crystal	space group	system	functional	remark	result	lab value
Li₄UO₅	I4/m, #87	-	r²SCAN+U	-	enthalpy of formation -2.70 eV/atom	formation enthalpy -2639.4 kJ/mol (298.15 K, solution calorimetry)
CsSrInSe3	Cmcm	element: Cs	a learned potential, harmonic, on a structure that the potential relaxed and DFT didn't	-	minimum optical mode frequency at Γ from a machine-learning force field (MLFF, imaginary modes negative) 21 cm⁻¹; highest Γ-point phonon frequency without LO-TO splitting (machine-learning potential) 251 cm⁻¹; lowest phonon frequency at cell-doubling wavevectors from a machine-learning potential (negative if imaginary) -19 cm⁻¹; frequency of the most unstable phonon mode with a machine-learned interatomic potential (negative, or 0 if all modes are stable) -19 cm⁻¹; maximum phonon frequency (machine-learning potential) 258 cm⁻¹	-
KAgPo	P4/nmm, #129	-	HSE06	-	calculated lowest direct bandgap 0.79 eV	-
Li2AgSi	F-43m	-	isotropic Eliashberg theory in PBEsol	-	superconducting Tc within the isotropic approximation to Eliashberg theory 0.0 K	-
InGaO₃	Pna2₁, #33	-	r2SCAN	-	CBM effective mass 0.23 m₀	-
Ti₃MoB₂	Amm2, #38	-	r2SCAN	the magnetic order is undecided	net magnetic moment μ 0.10 Bohr magnetons per atom	-
CsLiTe	P4/nmm, #129	-	HSE06	-	calculated lowest direct bandgap 3.16 eV; D_calc 4.19 g cm⁻³	-
Cu₂ZrCl₆	C2/m, #12	-	HSE06	-	calculated band gap 3.20 eV	-